First-principles data

HSE06 on r2SCAN geometries gives a Ga atom (bonded to 4 O; to 5 O without the defect; 2.28 Å from the defect) at an O vacancy holding one H (charge +1; as H on metal; the missing O was bonded to 2 In, 1 Ga and 1 Zn; nearest metals In at 2.0 Å, In at 2.2 Å, Ga at 2.3 Å, Zn at 2.9 Å and Ga at 3.3 Å) in a-InGaZnO (In:Ga:Zn = 3:1:2) (remark: such values missed their lab check; a learned potential made the glass) a ⁷¹Ga NMR quadrupolar coupling parameter C_Q of 13.1 MHz. r2SCAN gives a Ga atom (bonded to 4 O; 2.81 Å from the defect) at interstitial H (charge -1; as a hydroxyl; nearest metals In at 2.6 Å, In at 2.7 Å, Ga at 2.8 Å, In at 2.8 Å and In at 3.0 Å) in a-InGaZnO$_4$ model prepared by cooling at 270 K/ps (remark: such values missed their lab check; a learned potential made the glass; metals trap two of the electrons, and in HSE06 such forms are almost never as stable as charge +1; includes a lasting rearrangement of the glass) a ⁷¹Ga NMR quadrupolar coupling parameter C_Q of 17.5 MHz and a quadrupole asymmetry parameter η of 0.18. HSE06 on r2SCAN geometries gives a Ga atom (bonded to 5 O; 3.85 Å from the defect) at an O vacancy holding two H (charge +2; as one H on metal and a hydroxyl; the missing O was bonded to 1 Ga and 3 Zn; nearest metals Ga at 1.9 Å, Zn at 1.9 Å, Zn at 2.1 Å, Zn at 2.8 Å and Zn at 3.3 Å) in non-crystalline Ga-Zn oxide of metal composition Ga:Zn = 1:2 (remark: such values missed their lab check; a learned potential made the glass) a ⁷¹Ga NMR quadrupolar coupling parameter C_Q of -11.6 MHz. LAK on r2SCAN geometries predicts that a Ga atom (bonded to 4 O; to 5 O without the defect; 2.35 Å from the defect) at an O vacancy holding two H (charge 0; as two H on metals; the missing O was bonded to 1 Ga and 3 Zn; nearest metals Zn at 1.7 Å, Zn at 1.9 Å, Zn at 1.9 Å, Ga at 2.4 Å and In at 3.5 Å) in a-InGaZnO (In:Ga:Zn = 1:2:1) (remark: such values missed their lab check; a learned potential made the glass; includes a lasting rearrangement of the glass) has a ⁷¹Ga NMR quadrupolar coupling parameter C_Q of 23.0 MHz. r2SCAN predicts that a Ga atom (bonded to 5 O at 1.83 to 2.00 Å) in amorphous In-Ga-Zn oxide (In:Ga:Zn = 2:2:1) (defect-free, quenched sample 3) (remark: such values missed their lab check; a learned potential made the glass) has a ⁷¹Ga NMR quadrupolar coupling parameter C_Q of -8.4 MHz and a quadrupole asymmetry parameter η of 0.76. r2SCAN gives a Ga atom (bonded to 6 O at 1.90 to 2.27 Å) in a-InGaZnO (In:Ga:Zn = 2:1:1) (melt-quench model no. 3, without defects) (remark: such values missed their lab check; a learned potential made the glass) a ⁷¹Ga NMR quadrupolar coupling parameter C_Q of 10.0 MHz and a quadrupole asymmetry parameter η of 0.28. r2SCAN gives a Ga atom (bonded to 4 O; 3.23 Å from the defect) at an O vacancy holding one H (charge -1; as H on metal; the missing O was bonded to 2 In and 1 Ga; nearest metals In at 1.8 Å, In at 2.1 Å, Ga at 2.1 Å, In at 3.7 Å and Ga at 3.7 Å) in amorphous In-Ga oxide (In:Ga = 1:1) (remark: such values missed their lab check; a learned potential made the glass; metals trap two of the electrons, and in HSE06 such forms are almost never as stable as charge +1) a ⁷¹Ga NMR quadrupolar coupling parameter C_Q of -18.7 MHz and a quadrupole asymmetry parameter η of 0.74. HSE06 on r2SCAN geometries gives a Ga atom (bonded to 4 O; to 5 O without the defect; 2.25 Å from the defect) at an O vacancy (charge 0; the missing O was bonded to 1 In and 3 Ga; nearest metals In at 1.8 Å, Ga at 2.0 Å, Ga at 2.3 Å, Ga at 2.3 Å and Zn at 3.5 Å) in a-InGaZnO (In:Ga:Zn = 2:3:1) (remark: such values missed their lab check; a learned potential made the glass) a ⁷¹Ga NMR quadrupolar coupling parameter C_Q of -14.8 MHz. LAK on r2SCAN geometries gives a Ga atom (bonded to 4 O; 2.43 Å from the defect) at an O vacancy holding two H (charge +2; as one H on metal and a hydroxyl; the missing O was bonded to 1 In, 1 Ga and 2 Zn; nearest metals In at 2.0 Å, Zn at 2.2 Å, Zn at 2.4 Å, Ga at 2.6 Å and Zn at 3.5 Å) in a-InGaZnO (In:Ga:Zn = 1:1:2) (remark: such values missed their lab check; a learned potential made the glass; includes a lasting rearrangement of the glass) a ⁷¹Ga NMR quadrupolar coupling parameter C_Q of -19.4 MHz. r2SCAN predicts that a Ga atom (bonded to 4 O at 1.81 to 1.95 Å) in a-InGaZnO (In:Ga:Zn = 1:3:2) (melt-quench model no. 3, without defects) (remark: such values missed their lab check; a learned potential made the glass) has a ⁷¹Ga NMR quadrupolar coupling parameter C_Q of -28.3 MHz and a quadrupole asymmetry parameter η of 0.63. LAK on r2SCAN geometries gives a Ga atom (bonded to 5 O; 3.49 Å from the defect) at interstitial H (charge -1; as H on metal; nearest metals Ga at 1.6 Å, Ga at 2.1 Å, Zn at 2.9 Å, Ga at 3.2 Å and Ga at 3.2 Å) in a-InGaZnO (In:Ga:Zn = 2:1:2) (remark: such values missed their lab check; a learned potential made the glass; usually not the lowest form at this charge) a ⁷¹Ga NMR quadrupolar coupling parameter C_Q of 18.5 MHz. LAK on r2SCAN geometries predicts that a Ga atom (bonded to 4 O; 3.69 Å from the defect) (the higher in coupling of 2 such) at an O vacancy holding two H (charge +2; as one H on metal and a hydroxyl; the missing O was bonded to 4 Ga; nearest metals Ga at 1.8 Å, Ga at 2.1 Å, Ga at 2.2 Å, Ga at 2.4 Å and Ga at 3.3 Å) in amorphous Ga$_2$O$_3$ (remark: such values missed their lab check; a learned potential made the glass) has a ⁷¹Ga NMR quadrupolar coupling parameter C_Q of -12.7 MHz. r2SCAN with semicore states gives a Ga atom (bonded to 5 O at 1.91 to 2.12 Å) in a-InGaZnO (In:Ga:Zn = 1:4:1) (melt-quench model no. 2, without defects) (remark: such values missed their lab check; a learned potential made the glass) a ⁷¹Ga NMR quadrupolar coupling parameter C_Q of 8.7 MHz. LAK on r2SCAN geometries gives a Ga atom (bonded to 5 O at 1.87 to 1.95 Å) in non-crystalline In-Ga oxide of metal composition In:Ga = 1:5 (melt-quench model no. 2, without defects) (remark: such values missed their lab check; a learned potential made the glass) a ⁷¹Ga NMR quadrupolar coupling parameter C_Q of 7.4 MHz. LAK on r2SCAN geometries predicts that a Ga atom (bonded to 4 O; 3.02 Å from the defect) at interstitial H (charge +1; as a hydroxyl; nearest metals Ga at 2.4 Å, In at 2.7 Å, Ga at 2.8 Å, Ga at 3.0 Å and In at 3.2 Å) in non-crystalline In-Ga oxide of metal composition In:Ga = 2:1 (remark: such values missed their lab check; a learned potential made the glass) has a ⁷¹Ga NMR quadrupolar coupling parameter C_Q of 10.3 MHz. HSE06 on r2SCAN geometries gives a Ga atom (bonded to 4 O; 3.21 Å from the defect) at interstitial H (charge -1; as H on metal; nearest metals Ga at 1.6 Å, In at 2.5 Å, In at 2.7 Å, Ga at 3.2 Å and Ga at 3.3 Å) in a-InGaZnO (In:Ga:Zn = 3:2:1) (remark: such values missed their lab check; a learned potential made the glass; usually not the lowest form at this charge; includes a lasting rearrangement of the glass) a ⁷¹Ga NMR quadrupolar coupling parameter C_Q of -19.0 MHz.